Relaxed structures from a DFT study of a Si vacancy near the interface of nitrided SiO2 on the polar faces of 4H-SiC

They can include metastable forms and reference structures, such as a clean host or a free molecule. Learned potentials proposed many of the starting structures, and made any amorphous part.

A periodic cell (C83H3N13O62Si121, charge +3, net moment 1 μB), relaxed in r2SCAN:
282
Lattice="11.0972 0 0 -0.4268 11.089 0 -0.4669 -0.38 26.8402" pbc="T T T"
C 7.966 0.622 0.548
C 2.033 2.043 0.702
C 6.2 6.435 0.735
C 3.076 7.323 0.69
C 10.103 2.832 0.795
C 1.192 4.921 0.798
N 5 1.373 0.932
N 8.094 8.62 0.882
N 5.333 9.559 0.866
N 7.038 3.547 0.966
N 4.136 4.268 0.959
N 9.105 5.681 0.983
N 2.501 10.316 0.973
Si -0.255 6.077 1.146
N -0.425 10.835 1.138
Si 7.029 9.952 1.227
Si 6.664 1.862 1.346
Si 3.746 2.585 1.349
Si 4.925 7.849 1.26
Si 1.702 0.379 1.407
Si 9.675 1.068 1.354
Si 0.745 3.25 1.408
Si 8.706 4.032 1.414
Si 5.778 4.726 1.411
Si 2.866 5.494 1.395
Si 7.926 6.956 1.358
Si 4.16 10.776 1.374
Si 1.905 8.749 1.474
C -0.283 9.673 1.8
C -0.1 6.337 3.083
C 10.188 9.318 3.087
C 9.694 1.127 3.233
C 6.724 1.842 3.246
C 7.994 7.061 3.24
C 4.995 7.768 3.185
C 7.146 10.003 3.17
C 1.637 0.419 3.294
C 3.729 2.599 3.256
C 0.748 3.328 3.274
C 8.826 4.061 3.282
C 5.856 4.822 3.284
C 2.873 5.563 3.265
C 2.044 8.533 3.309
C 4.167 10.741 3.271
Si 10.551 4.586 3.827
Si 1.592 6.797 3.843
Si 9.735 7.551 3.763
Si 6.705 8.285 3.832
Si 8.836 10.497 3.816
Si 6.296 0.137 3.879
Si 3.333 0.896 3.923
Si 0.315 1.618 3.897
Si 8.411 2.347 3.896
Si 5.44 3.089 3.891
Si 2.457 3.833 3.893
Si 7.564 5.317 3.89
Si 4.58 6.06 3.879
Si 3.758 9.015 3.892
Si 0.82 9.789 3.935
C 10.564 4.597 5.734
C 9.718 7.556 5.694
C 6.709 8.278 5.746
C 8.856 10.473 5.727
C 6.3 0.135 5.781
C 3.318 0.881 5.809
C 0.312 1.616 5.781
C 8.428 2.35 5.783
C 5.45 3.094 5.784
C 2.461 3.836 5.781
C 7.571 5.329 5.774
C 4.588 6.064 5.774
C 1.591 6.794 5.752
C 3.739 9.01 5.791
C 0.742 9.757 5.797
Si 1.603 0.394 6.411
Si 9.705 1.107 6.384
Si 6.725 1.859 6.412
Si 3.747 2.61 6.412
Si 0.746 3.353 6.379
Si 8.854 4.092 6.372
Si 5.867 4.827 6.402
Si 2.885 5.567 6.389
Si -0.114 6.318 6.364
Si 8.006 7.055 6.369
Si 5.016 7.778 6.41
Si 2.03 8.508 6.41
Si 10.131 9.256 6.388
Si 7.148 9.989 6.391
Si 4.168 10.731 6.423
C 1.597 0.374 8.286
C 9.7 1.103 8.264
C 6.718 1.866 8.302
C 3.746 2.615 8.292
C 0.743 3.35 8.268
C 8.845 4.097 8.254
C 5.863 4.829 8.295
C 2.888 5.571 8.276
C -0.124 6.32 8.254
C 8.004 7.051 8.278
C 5.01 7.779 8.304
C 2.019 8.514 8.31
C 10.13 9.26 8.286
C 7.142 9.995 8.289
C 4.156 10.733 8.316
Si -0.103 -0.108 8.932
Si 8.001 0.626 8.931
Si 5.013 1.369 8.944
Si 2.047 2.09 8.888
Si 10.107 2.839 8.854
Si 7.151 3.596 8.925
Si 4.162 4.336 8.944
Si 1.177 5.104 8.875
Si 9.286 5.808 8.916
Si 6.297 6.548 8.933
Si 0.307 8.021 8.942
Si 8.43 8.77 8.931
Si 5.439 9.493 8.947
Si 3.307 7.28 8.952
Si 2.448 10.236 8.957
C 10.091 2.841 10.705
C 1.172 5.117 10.74
C -0.101 -0.095 10.836
C 7.995 0.637 10.826
C 5 1.373 10.835
C 2.054 2.074 10.751
C 7.15 3.604 10.821
C 9.282 5.807 10.822
C 6.289 6.551 10.831
C 8.425 8.784 10.826
C 5.424 9.488 10.845
C 4.157 4.339 10.852
C 3.29 7.276 10.858
C 0.287 8.021 10.851
C 2.431 10.234 10.865
Si 0.729 3.353 11.155
Si 9.712 1.154 11.445
Si 8.87 4.077 11.445
Si 7.997 7.058 11.446
Si 1.592 0.403 11.519
Si 6.705 1.886 11.453
Si 3.708 2.615 11.477
Si 5.871 4.834 11.489
Si 2.846 5.552 11.502
Si -0.118 6.287 11.499
Si 4.992 7.759 11.506
Si 1.986 8.502 11.501
Si 10.122 9.288 11.489
Si 7.125 10.007 11.468
Si 4.144 10.736 11.477
C 0.75 3.323 12.879
C 9.735 1.172 13.338
C 6.695 1.887 13.314
C 8.009 7.06 13.304
C 7.119 10.01 13.347
C 3.7 2.616 13.375
C 8.916 4.048 13.357
C 5.918 4.833 13.396
C 2.834 5.504 13.435
C -0.116 6.249 13.447
C 4.979 7.723 13.421
C 1.976 8.481 13.378
C 10.121 9.313 13.391
C 4.146 10.713 13.36
C 1.601 0.415 13.496
Si 0.361 1.845 13.918
Si 8.411 2.365 13.949
Si 2.215 3.744 13.915
Si -0.367 4.389 13.929
Si 7.672 5.338 13.945
Si 6.26 0.168 13.973
Si 3.338 0.895 14.031
Si 5.429 3.136 14.021
Si 9.679 7.59 13.986
Si 6.706 8.268 13.994
Si 3.685 8.987 13.955
Si 8.808 10.559 13.969
Si 4.558 5.967 14.083
Si 1.569 6.738 14.123
Si 0.721 9.744 14.102
C 0.737 3.304 15.209
O 7.968 5.452 15.547
H 6.717 8.261 15.472
O 3.644 0.974 15.643
O 8.399 2.196 15.579
O 3.486 8.944 15.569
O 8.557 10.75 15.592
N 6.308 0.419 15.702
O 4.556 5.676 15.709
N 9.503 7.778 15.686
N 5.383 3.108 15.767
N 0.74 9.425 15.832
N 1.64 6.795 15.888
Si 7.929 0.762 16.23
Si 5.061 1.47 16.325
H 0.719 3.277 16.296
Si 2.141 8.439 16.336
Si 8.995 6.317 16.465
O 10.376 5.447 16.701
Si -0.627 8.783 16.726
Si 5.016 4.498 16.769
Si 0.616 6.255 17.228
O 6.135 5.172 17.729
O 0.034 7.693 17.739
O 7.905 0.88 17.8
O 3.909 3.925 17.84
O 8.232 6.756 17.781
O 9.74 9.7 17.829
O 4.906 1.52 17.93
O 2.598 8.415 17.854
Si 6.874 6.352 18.558
O 1.139 5.66 18.659
O 5.954 7.68 18.676
O 0.289 0.637 18.831
Si 3.99 2.59 18.782
O 2.514 1.982 18.991
Si 10.003 10.472 19.229
Si 7.612 0.388 19.313
O 6.023 10.339 19.34
Si 2.473 8.846 19.401
O 2.082 10.413 19.394
Si 1.721 0.728 19.593
Si 5.54 8.829 19.748
O 9.001 -0.234 19.807
O 7.413 5.827 19.98
O 3.954 8.76 20.023
O 10.099 6.235 20.112
Si 0.641 6.389 20.079
O 1.431 7.827 20.125
O 7.399 1.736 20.172
O 4.636 2.818 20.232
O -0.389 9.782 20.553
Si 8.787 5.525 20.786
O 8.907 3.898 20.897
O 6.255 8.413 21.131
O 1.401 0.837 21.191
Si 7.907 2.709 21.379
O 1.06 5.691 21.488
Si 5.115 2.611 21.759
Si 0.187 10.64 21.829
O 6.534 3.374 21.953
O 5.415 1.064 22.166
O 7.539 10.439 22.157
O 8.601 6.127 22.273
O 8.645 1.83 22.534
Si 6.586 9.187 22.492
O 3.946 3.112 22.745
O 10.499 0.003 22.773
O 1.227 9.857 22.801
Si 8.949 0.306 22.996
Si 1.252 5.794 23.081
O 5.254 9.757 23.208
Si 5.238 0.186 23.51
Si 7.729 6.626 23.519
O 2.373 6.898 23.455
O 7.339 8.179 23.467
O 1.776 4.359 23.579
O 6.376 5.739 23.675
O 3.677 0.199 23.851
Si 3.145 3.649 24.024
O -0.039 6.195 23.983
Si 2.004 10.325 24.145
O 8.614 -0.045 24.571
O 6.092 0.76 24.793
O 4.154 4.675 24.774
Si 5.263 5.842 24.825
O 4.55 7.303 24.828
Si 2.952 7.518 24.817
O 8.615 6.556 24.864
O 2.538 9.049 24.96
O 1.482 0.087 25.14
O 2.623 2.511 25.063
O -0.088 2.085 25.215
Si 10.045 5.952 25.212
O 8.195 2.285 25.373
O 9.859 4.353 25.422
Si 7.558 0.774 25.493
Si 1.409 1.615 25.651
Si 9.674 2.802 25.799
O 2.382 6.723 26.137
O 6.097 5.79 26.212
H 0.839 4.488 26.551
O -0.571 6.662 26.644

A periodic cell (C83H3N13O62Si121, charge +4), relaxed in r2SCAN:
282
Lattice="11.0972 0 0 -0.4268 11.089 0 -0.4669 -0.38 26.8402" pbc="T T T"
C 7.914 0.732 0.552
C 1.962 2.003 0.707
C 10.097 2.969 0.696
C 3.305 7.291 0.686
C 1.216 5.057 0.775
C 6.429 6.593 0.75
N 4.967 1.395 0.91
N 7.092 3.662 0.941
O 0.54 7.831 0.912
N 5.415 9.601 0.862
N 4.199 4.297 0.964
N 9.335 5.931 0.95
N 2.385 10.204 0.959
N 8.59 9.015 1.108
N 10.338 10.805 1.102
Si 5.047 7.882 1.25
Si 9.62 1.179 1.3
Si 6.638 1.957 1.327
Si 3.726 2.595 1.347
Si 7.078 10.111 1.297
Si 4.109 10.773 1.347
Si 1.529 0.27 1.418
Si 0.734 3.34 1.357
Si 8.785 4.205 1.366
Si 5.853 4.821 1.429
Si 2.947 5.518 1.386
Si -0.056 6.327 1.376
Si 8.149 7.159 1.442
Si 2.006 8.502 1.386
C 9.737 9.652 1.687
C 10.095 9.305 3.095
C 9.643 1.2 3.2
C 6.681 1.907 3.224
C 3.685 2.623 3.245
C 0.718 3.373 3.24
C 8.822 4.149 3.246
C 4.983 7.807 3.179
C 7.092 10.08 3.204
C 4.114 10.768 3.237
C 1.551 0.414 3.27
C 5.841 4.869 3.291
C 2.863 5.592 3.264
C -0.111 6.345 3.254
C 7.974 7.1 3.283
C 1.992 8.529 3.257
Si 6.235 0.196 3.876
Si 3.268 0.909 3.887
Si 0.271 1.66 3.868
Si 8.373 2.426 3.868
Si 5.397 3.134 3.884
Si 2.427 3.864 3.884
Si 10.535 4.617 3.874
Si 7.543 5.367 3.902
Si 4.563 6.098 3.885
Si 1.585 6.816 3.903
Si 9.682 7.57 3.865
Si 6.676 8.334 3.857
Si 3.704 9.042 3.867
Si 0.717 9.781 3.859
Si 8.768 10.583 3.863
C 8.823 10.518 5.748
C 6.255 0.18 5.776
C 3.272 0.906 5.781
C 0.28 1.649 5.76
C 8.392 2.398 5.765
C 5.412 3.131 5.777
C 2.428 3.867 5.776
C 10.534 4.613 5.767
C 7.545 5.361 5.785
C 4.564 6.097 5.779
C 1.577 6.819 5.791
C 9.685 7.584 5.757
C 6.68 8.317 5.762
C 3.702 9.039 5.773
C 0.701 9.766 5.754
Si 1.561 0.407 6.383
Si 9.674 1.158 6.381
Si 6.689 1.901 6.406
Si 3.709 2.635 6.399
Si 0.72 3.376 6.389
Si 8.824 4.125 6.39
Si 5.839 4.858 6.407
Si 2.865 5.591 6.404
Si -0.136 6.338 6.392
Si 7.97 7.085 6.398
Si 4.981 7.813 6.412
Si 1.996 8.542 6.409
Si 10.105 9.291 6.403
Si 7.105 10.032 6.398
Si 4.126 10.763 6.41
C 1.566 0.397 8.27
C 9.672 1.139 8.263
C 6.691 1.899 8.3
C 3.717 2.638 8.285
C 0.72 3.373 8.277
C 8.816 4.125 8.269
C 5.836 4.855 8.302
C 2.866 5.593 8.288
C -0.148 6.343 8.275
C 7.971 7.078 8.297
C 4.98 7.808 8.306
C 1.991 8.544 8.312
C 10.102 9.292 8.296
C 7.111 10.029 8.293
C 4.124 10.761 8.308
Si -0.13 -0.078 8.932
Si 7.974 0.658 8.932
Si 4.987 1.395 8.94
Si 2.022 2.109 8.886
Si 10.083 2.868 8.863
Si 7.124 3.624 8.935
Si 1.157 5.127 8.889
Si 9.26 5.835 8.931
Si 6.265 6.574 8.944
Si 0.281 8.05 8.949
Si 8.4 8.799 8.937
Si 5.408 9.522 8.948
Si 4.138 4.357 8.95
Si 3.279 7.307 8.957
Si 2.419 10.264 8.953
C 10.07 2.867 10.714
C -0.125 -0.069 10.838
C 7.972 0.663 10.829
C 4.978 1.398 10.834
C 2.034 2.094 10.752
C 7.127 3.63 10.832
C 1.155 5.142 10.754
C 9.26 5.832 10.835
C 6.262 6.574 10.842
C 8.398 8.809 10.831
C 5.398 9.512 10.848
C 4.136 4.358 10.861
C 3.268 7.3 10.866
C 0.264 8.047 10.857
C 2.408 10.26 10.862
Si 0.709 3.377 11.161
Si 9.689 1.18 11.45
Si 1.569 0.427 11.521
Si 6.681 1.911 11.46
Si 3.687 2.636 11.485
Si 8.849 4.102 11.456
Si 5.847 4.856 11.503
Si 2.831 5.574 11.516
Si -0.138 6.312 11.507
Si 7.971 7.081 11.454
Si 4.967 7.782 11.518
Si 1.963 8.53 11.5
Si 10.096 9.312 11.489
Si 7.099 10.033 11.47
Si 4.119 10.762 11.478
C 0.737 3.343 12.884
C 9.717 1.192 13.341
C 6.677 1.908 13.323
C 7.986 7.078 13.314
C 7.098 10.032 13.349
C 3.685 2.634 13.387
C 8.901 4.071 13.37
C 5.899 4.851 13.413
C 4.96 7.743 13.438
C 1.959 8.51 13.376
C 10.095 9.329 13.392
C 4.127 10.739 13.36
C 1.581 0.434 13.499
C 2.829 5.524 13.459
C -0.129 6.272 13.456
Si 0.345 1.863 13.921
Si 2.2 3.761 13.925
Si -0.377 4.408 13.937
Si 6.241 0.187 13.976
Si 3.319 0.913 14.04
Si 8.395 2.385 13.956
Si 5.412 3.153 14.038
Si 7.651 5.355 13.953
Si 9.655 7.605 13.988
Si 6.687 8.293 14.002
Si 3.668 9.015 13.953
Si 8.789 10.578 13.965
Si 4.554 5.985 14.124
Si 1.563 6.768 14.109
Si 0.692 9.766 14.094
C 0.726 3.312 15.213
H 6.702 8.292 15.48
O 8.383 2.207 15.587
O 7.934 5.463 15.565
O 3.466 8.999 15.57
O 8.547 10.756 15.592
N 6.292 0.427 15.71
O 3.629 0.991 15.655
N 9.464 7.775 15.697
N 5.376 3.116 15.791
O 4.612 5.694 15.764
N 0.695 9.443 15.825
N 1.657 6.842 15.873
Si 7.917 0.767 16.221
Si 5.047 1.475 16.34
H 0.708 3.281 16.3
Si 2.113 8.498 16.317
Si 9.012 6.287 16.454
O 10.412 5.434 16.616
Si 10.444 8.774 16.722
Si 5.055 4.497 16.816
Si 0.627 6.267 17.161
O 0.009 7.67 17.729
O 7.914 0.867 17.795
O 6.203 5.092 17.828
O 2.525 8.547 17.844
O 9.705 9.671 17.84
O 3.943 3.935 17.898
O 8.365 6.595 17.874
O 4.9 1.515 17.953
O 1.17 5.636 18.57
Si 6.988 6.257 18.636
O 6.09 7.596 18.702
O 0.404 0.544 18.794
Si 4.023 2.594 18.832
O 2.552 1.992 19.11
Si 10.05 10.444 19.216
Si 7.66 0.348 19.295
O 6.113 10.258 19.331
Si 2.511 8.861 19.413
O 2.194 10.43 19.603
Si 1.762 0.717 19.669
Si 5.6 8.758 19.718
O 9.083 -0.168 19.816
O 4.016 8.664 19.938
Si 0.818 6.317 20.025
O 7.563 5.825 20.122
O 1.479 7.804 20.109
O 7.395 1.678 20.173
O 4.699 2.829 20.277
O 10.283 6.117 20.344
O -0.379 9.721 20.542
Si 8.938 5.361 20.823
O 9.025 3.75 20.875
O 6.237 8.338 21.141
O 1.294 0.833 21.236
O 1.517 5.529 21.265
Si 7.973 2.593 21.375
Si 5.217 2.568 21.779
Si 0.165 10.569 21.837
O 6.647 3.327 21.97
O 5.507 1.006 22.145
O 7.542 10.385 22.111
O 8.72 1.735 22.531
O 8.721 5.716 22.534
Si 6.576 9.159 22.459
O 10.482 -0.172 22.836
O 1.24 9.792 22.773
O 4.125 3.045 22.859
Si 1.525 5.679 22.861
Si 8.947 0.202 23.015
O 5.279 9.709 23.235
O 0.039 6.013 23.439
O 2.45 6.862 23.428
O 7.414 8.129 23.374
Si 5.239 0.149 23.489
O 1.941 4.288 23.522
Si 7.656 6.597 23.593
O 3.664 0.185 23.735
O 6.351 5.69 23.698
Si 9.773 5.474 23.996
Si 3.256 3.565 24.094
Si 2.022 10.293 24.1
O 8.52 -0.141 24.567
O 6.028 0.726 24.804
O 9.793 4.122 24.806
O 8.779 6.483 24.765
O 4.596 7.276 24.826
Si 2.998 7.499 24.802
O 4.21 4.617 24.89
Si 5.276 5.813 24.907
O 2.618 9.037 24.898
O 1.523 0.036 25.124
O 2.64 2.462 25.105
O -0.086 1.979 25.187
O 8.166 2.211 25.308
Si 7.498 0.73 25.492
Si 1.414 1.55 25.668
Si 9.657 2.73 25.658
O 2.429 6.735 26.128
O 6.219 5.869 26.216
H 0.777 4.712 26.518

A periodic cell (C83H3N13O62Si121, charge +4), relaxed in r2SCAN:
282
Lattice="11.0972 0 0 -0.4268 11.089 0 -0.4669 -0.38 26.8402" pbc="T T T"
C 7.944 0.72 0.541
C 3.275 7.245 0.627
C 1.986 1.96 0.702
C 6.394 6.543 0.729
C 10.114 2.884 0.779
C 1.262 4.912 0.799
N 5.004 1.383 0.907
N 5.451 9.578 0.856
N 7.072 3.597 0.96
N 4.202 4.265 0.954
N 9.19 5.742 1
N 2.488 10.248 0.952
N 8.622 8.966 1.102
N 10.374 10.759 1.094
Si -0.171 6.083 1.174
Si 9.642 1.13 1.313
Si 6.663 1.914 1.339
Si 3.739 2.566 1.338
Si 5.082 7.863 1.257
Si 7.128 10.085 1.267
Si 4.204 10.796 1.345
Si 1.549 0.263 1.411
Si 0.758 3.24 1.403
Si 8.738 4.082 1.413
Si 5.847 4.777 1.423
Si 2.943 5.456 1.389
Si 8.117 7.069 1.444
Si 2.337 8.625 1.454
C 9.766 9.601 1.674
C -0.102 6.338 3.107
C 10.123 9.257 3.08
C 9.665 1.142 3.215
C 6.702 1.864 3.236
C 3.706 2.591 3.237
C 5 7.778 3.177
C 1.999 8.508 3.228
C 7.12 10.041 3.188
C 4.149 10.744 3.235
C 1.577 0.383 3.261
C 0.739 3.326 3.267
C 8.821 4.082 3.279
C 5.851 4.831 3.287
C 2.883 5.562 3.253
C 7.978 7.055 3.28
Si 10.545 4.581 3.837
Si 1.583 6.769 3.84
Si 9.695 7.529 3.824
Si 6.271 0.161 3.884
Si 3.293 0.882 3.887
Si 0.284 1.618 3.884
Si 8.393 2.367 3.893
Si 5.417 3.096 3.886
Si 2.446 3.827 3.887
Si 7.551 5.319 3.908
Si 4.58 6.062 3.883
Si 6.701 8.302 3.855
Si 3.759 9.028 3.877
Si 0.721 9.766 3.853
Si 8.786 10.538 3.866
C 10.55 4.593 5.738
C 1.581 6.791 5.741
C 9.701 7.546 5.724
C 0.715 9.736 5.739
C 8.838 10.478 5.747
C 6.273 0.143 5.778
C 3.288 0.876 5.777
C 0.294 1.613 5.766
C 8.408 2.355 5.779
C 5.427 3.097 5.776
C 2.446 3.837 5.771
C 7.554 5.328 5.784
C 4.576 6.068 5.771
C 6.694 8.286 5.755
C 3.711 9.009 5.765
Si 1.576 0.377 6.382
Si 9.688 1.12 6.388
Si 6.703 1.868 6.411
Si 3.724 2.607 6.398
Si 0.732 3.35 6.375
Si 8.838 4.095 6.379
Si 5.849 4.827 6.405
Si 2.872 5.566 6.385
Si -0.126 6.311 6.372
Si 7.985 7.052 6.386
Si 4.996 7.78 6.406
Si 2.001 8.508 6.392
Si 10.117 9.252 6.391
Si 7.12 9.998 6.4
Si 4.139 10.738 6.41
C 1.58 0.365 8.265
C 9.686 1.105 8.264
C 6.702 1.868 8.299
C 3.728 2.609 8.28
C 0.73 3.345 8.263
C 8.831 4.096 8.257
C 5.847 4.827 8.295
C 2.874 5.568 8.27
C -0.135 6.315 8.256
C 7.987 7.051 8.285
C 4.992 7.781 8.296
C 2.002 8.513 8.294
C 10.117 9.259 8.284
C 7.125 9.998 8.291
C 4.136 10.731 8.303
Si -0.118 -0.109 8.926
Si 7.985 0.63 8.93
Si 4.996 1.369 8.936
Si 2.03 2.082 8.876
Si 10.093 2.84 8.854
Si 7.135 3.597 8.925
Si 4.146 4.332 8.938
Si 1.164 5.099 8.873
Si 9.272 5.808 8.918
Si 6.278 6.548 8.932
Si 3.289 7.28 8.943
Si 0.292 8.02 8.938
Si 8.414 8.771 8.93
Si 5.421 9.495 8.941
Si 2.429 10.234 8.945
C 2.042 2.069 10.744
C 10.079 2.841 10.704
C 1.161 5.115 10.738
C -0.114 -0.096 10.831
C 7.982 0.638 10.825
C 4.986 1.372 10.829
C 7.137 3.605 10.82
C 4.144 4.336 10.848
C 9.27 5.807 10.822
C 6.274 6.552 10.829
C 0.274 8.02 10.847
C 8.412 8.785 10.824
C 5.41 9.488 10.84
C 3.277 7.275 10.852
C 2.418 10.232 10.856
Si 0.715 3.353 11.152
Si 9.7 1.154 11.444
Si 8.857 4.077 11.445
Si 7.984 7.058 11.445
Si 1.579 0.401 11.516
Si 6.69 1.887 11.452
Si 3.695 2.614 11.474
Si 5.857 4.834 11.489
Si 2.834 5.55 11.5
Si -0.13 6.286 11.498
Si 4.977 7.76 11.503
Si 1.972 8.502 11.496
Si 10.11 9.288 11.487
Si 7.11 10.008 11.466
Si 4.129 10.736 11.473
C 0.747 3.314 12.876
C 9.726 1.169 13.336
C 6.685 1.887 13.312
C 8.001 7.059 13.304
C 7.108 10.008 13.345
C 3.693 2.615 13.372
C 8.909 4.044 13.355
C 5.911 4.832 13.395
C 2.828 5.501 13.434
C -0.122 6.244 13.445
C 4.97 7.721 13.417
C 1.968 8.478 13.373
C 10.112 9.311 13.389
C 4.137 10.713 13.356
C 1.593 0.411 13.493
Si 0.349 1.842 13.92
Si 2.204 3.743 13.919
Si -0.376 4.387 13.933
Si 7.665 5.338 13.949
Si 6.249 0.168 13.978
Si 3.328 0.895 14.035
Si 8.4 2.364 13.953
Si 5.419 3.138 14.028
Si 9.669 7.591 13.991
Si 6.695 8.268 13.997
Si 3.675 8.988 13.954
Si 8.796 10.557 13.97
Si 4.549 5.968 14.091
Si 1.56 6.739 14.127
Si 0.711 9.742 14.105
C 0.726 3.302 15.208
O 7.969 5.447 15.549
H 6.704 8.26 15.474
O 3.638 0.978 15.644
O 8.392 2.192 15.58
O 3.48 8.948 15.567
O 8.548 10.745 15.592
N 6.298 0.42 15.704
O 4.558 5.679 15.714
N 9.498 7.774 15.69
N 5.377 3.112 15.771
N 0.735 9.421 15.832
N 1.641 6.797 15.888
Si 7.922 0.758 16.234
Si 5.054 1.473 16.332
H 0.706 3.276 16.296
Si 2.139 8.442 16.342
Si 8.998 6.309 16.471
O 10.382 5.443 16.699
Si -0.631 8.779 16.733
Si 5.019 4.504 16.782
Si 0.621 6.251 17.233
O 6.137 5.175 17.745
O 0.037 7.69 17.74
O 7.903 0.872 17.803
O 3.909 3.93 17.847
O 8.241 6.744 17.791
O 9.742 9.699 17.835
O 4.902 1.525 17.936
O 2.601 8.418 17.856
Si 6.886 6.35 18.579
O 1.158 5.658 18.659
O 5.974 7.682 18.698
O 0.297 0.632 18.84
Si 3.99 2.596 18.792
O 2.517 1.985 19.008
Si 10.009 10.469 19.237
Si 7.619 0.389 19.321
Si 2.484 8.847 19.405
O 6.031 10.341 19.358
O 2.091 10.413 19.404
Si 1.728 0.726 19.604
O 9.009 -0.231 19.816
Si 5.55 8.83 19.766
O 7.435 5.837 20.004
O 3.963 8.758 20.028
O 10.127 6.227 20.111
Si 0.666 6.383 20.083
O 1.446 7.823 20.131
O 7.413 1.743 20.171
O 4.639 2.834 20.24
O -0.385 9.774 20.561
Si 8.817 5.53 20.797
O 8.924 3.903 20.911
O 1.407 0.828 21.204
O 6.25 8.417 21.158
Si 7.926 2.71 21.38
O 1.089 5.685 21.497
Si 5.133 2.605 21.758
Si 0.198 10.627 21.835
O 6.551 3.366 21.963
O 5.428 1.049 22.139
O 7.563 10.43 22.174
O 8.676 6.145 22.289
O 8.672 1.827 22.528
Si 6.603 9.185 22.514
O 10.52 -0.015 22.798
O 3.979 3.086 22.778
O 1.248 9.838 22.801
Si 8.971 0.306 23.001
Si 1.325 5.807 23.08
O 5.286 9.77 23.253
O 2.471 6.903 23.413
Si 5.254 0.204 23.501
Si 7.811 6.638 23.54
O 7.355 8.171 23.485
O 1.845 4.382 23.613
O 6.496 5.695 23.713
O 3.692 0.212 23.845
O 0.069 6.242 24.023
Si 3.199 3.643 24.058
Si 2.035 10.317 24.131
O 8.617 -0.004 24.584
O 6.095 0.827 24.776
O 4.243 4.656 24.797
Si 5.355 5.824 24.828
O 4.656 7.295 24.788
Si 3.063 7.526 24.761
O 8.718 6.628 24.883
O 2.611 9.045 24.941
O 1.503 0.069 25.133
O 2.639 2.519 25.106
O -0.076 2.098 25.198
Si 10.139 6.005 25.236
O 8.214 2.35 25.353
O 9.925 4.405 25.444
Si 7.56 0.845 25.468
Si 1.412 1.599 25.642
Si 9.701 2.846 25.779
O 2.52 6.706 26.096
O 6.186 5.814 26.225
H 0.885 4.486 26.55
O -0.464 6.704 26.694
